Within r2SCAN, MgRbBO3 in P2_13 is found to have an energy of formation of -2.6 eV per atom. Within r2SCAN, Zn2Tb3Nd in P4/mmm is found to have an energy of formation of -0.3 eV per atom.